Computed values

Compound & Symmetry & Case & Functional & Remark & Ionization potential (IP) [eV] \\
\hline
ZnCaSi & P6$_{3}$/mmc & (11$\bar{2}$0) facet, 10.4 Å thick film & r²SCAN+rVV10 & - & 4.07 \\
HfBaSe$_{3}$ & Cmcm & (110) facet, 10.0 Å thick film & DFT (PBEsol) & - & 5.15 \\
VCs$_{2}$F$_{4}$ & I4/mmm & (001) facet, 14.6 Å thick film & DFT (r2SCAN) & not the ground state & 0.94 \\
Ag2CdSiS2Se2 & Fmm2 & (110) surface, 11.3 Å film & PBEsol+D3 & - & 5.84 \\
Mo$_{2}$WS$_{6}$ & Cm & sheet, number of layers: 4 & r²SCAN+D3(BJ)+SOC & doubtful & 5.50 \\
YInSe3 & R3c & (11-20) surface, 3.5 Å film & hybrid DFT (HSE06) & - & 4.95 \\
Ag$_{2}$S$_{3}$ & Fdd2 & (100) facet, 12.0 Å thick film & r²SCAN+D3(BJ)-ATM & - & 5.58 \\
YCaO$_{2}$Cl & C2/m & (010) facet, 5.9 Å thick film & DFT (PBEsol) & - & 5.06 \\
ordered Sr$_{0.5}$Ca$_{0.5}$I$_{2}$ & P2/m & sheet, 1 monolayer & HISS+SOC & - & 7.50 \\
HfS$_{2}$ & Fd$\bar{3}$m & (001) facet, 7.7 Å thick film & HLE17 & - & 7.20 \\
ScYN$_{2}$ & I4$_{1}$/amd & (110) facet, 9.9 Å thick film & HSEsol & - & 3.67 \\
ZnHgMg$_{2}$S$_{4}$ & P3m1 & (11$\bar{2}$0) facet, 9.9 Å thick film & DFT (r2SCAN) & - & 6.05 \\
CaHgI2(11-20) & No. 166 & 6.6 Å thick & DFT (PBEsol) & - & 5.45 \\
BaTaRhO6 & P312 & (11-20) surface, 10.5 Å film & DFT (LDA) & - & 6.00 \\
CsCoF3 & P63/mmc & (11-20) surface, 9.3 Å film & hybrid DFT (HSE06) & - & 5.88 \\
BiSbTe$_{2}$Se & - & sheet & DFT (PBEsol) & - & 5.28 \\
In$_{2}$K$_{3}$Br$_{5}$ & I4/mmm & (110) facet, 13.0 Å thick film & DFT (PBEsol) & - & 4.48 \\
Na2ThAg2Se4 & C2/m & (001) surface, 6.9 Å film & DFT (PBEsol) & - & 3.74 \\
K2NiF4-type Ca$_{2}$SiO$_{4}$ & - & (100) facet, 8.9 Å thick film & r²SCAN+D3(BJ) & - & 4.22 \\
Pb4SnS5 & I4/m & (100) surface, 9.3 Å film & DFT (r2SCAN) & doubtful: the cells may differ in a second way, such as a distortion that only some of them made, so their differences needn't come from the stated change & 4.67 \\
GaCu$_{2}$AsSe$_{4}$ & I$\bar{4}$2m & (100) facet, 14.2 Å thick film & DFT (r2SCAN) & - & 4.68 \\
SrBe2N2 & I4/mcm & (100) surface, 11.2 Å film & PBEsol+D3(BJ) & - & 4.85 \\
BSe & - & sheet & hybrid DFT (HSE06) & - & 6.16 \\
Ga$_{3}$BNAs$_{3}$ & Cm & (010) facet, 7.3 Å thick film & hybrid DFT (HSE06) & - & 5.45 \\